{"compound": "Ge2SiN4", "space_group": "I-42d", "system": "-2% biaxial strain in the (001) plane", "method": "HSE06@PBE", "theoretical band-gap energy [eV]": 4.37}
{"compound": "ordered Ge0.5Si0.5O2", "space_group": "Cmmm, No. 65", "system": "in the unit cell of TiSiO4", "method": "DFT (LDA)", "theoretical band-gap energy [eV]": 2.43}
{"compound": "orthorhombic NaTaO3", "space_group": "Pnma", "system": "at 6 GPa", "experiment": "NaTaO3 (perovskite, Pnma) at ambient pressure: band gap 4.0 eV (powder, solid-state synthesis at 850 °C)", "method": "HSE06@PBE", "theoretical band-gap energy [eV]": 4.74}
{"compound": "Ag3AsSe3", "space_group": "R3c", "system": "-2% biaxial strain in the (0001) plane", "method": "HSE06@PBE", "theoretical band-gap energy [eV]": 1.36}
{"compound": "ordered ZnS0.875Se0.125", "space_group": "P3m1, No. 156", "system": "+3% strain applied along the [0001] axis", "method": "DFT (PBEsol)", "theoretical band-gap energy [eV]": 1.47}
{"compound": "CSi9", "space_group": "I-4, No. 82", "method": "HSE03", "theoretical band-gap energy [eV]": 1.18}
{"compound": "Lu4AlNbO10", "space_group": "Cc, No. 9", "system": "-1.2% (100) biaxial strain", "method": "DFT (r2SCAN)", "theoretical band-gap energy [eV]": 3.88}
{"compound": "alpha-lithium antimonide", "experiment": "band gap 1.0 eV (hexagonal, n-type)", "method": "B3PW91", "theoretical band-gap energy [eV]": 1.51}
{"compound": "magnesium sulphide (MgS)", "space_group": "P6_3mc, No. 186", "system": "at 12 GPa", "method": "HSEsol", "theoretical band-gap energy [eV]": 4.89}
{"compound": "aluminium niobate (AlNbO4)", "space_group": "P-4m2, No. 115", "method": "GW (G₀W₀@PBE)", "theoretical band-gap energy [eV]": 3.49}
{"compound": "ordered NbS0.5Se1.5", "space_group": "P3m1, No. 156", "method": "PBE+rVV10L", "theoretical band-gap energy [eV]": 0.00}
{"compound": "HfMoNi", "space_group": "Imma", "system": "-1.5% biaxial strain in the (001) plane, other dimensions held", "method": "DFT (PBEsol)", "theoretical band-gap energy [eV]": 0.00}
{"compound": "cubic perovskite calcium zirconium oxide", "system": "at 3 GPa", "method": "GW (G₀W₀@PBE)", "theoretical band-gap energy [eV]": 5.16}
{"compound": "ordered W0.5Mo0.5O3", "space_group": "P4/mmm, No. 123", "system": "at 16 GPa", "method": "AM05+U", "theoretical band-gap energy [eV]": 0.24}
{"compound": "NbBi2O6", "space_group": "Pbca", "system": "at 10 GPa", "method": "r2SCAN+D3(BJ)-ATM+SOC", "theoretical band-gap energy [eV]": 0.00}
{"compound": "CsCl-type cesium bromide", "space_group": "Pm-3m, No. 221", "experiment": "band gap 7.3 eV (CsCl type, mostly low-temperature values)", "method": "DFT (PBE)", "theoretical band-gap energy [eV]": 4.25}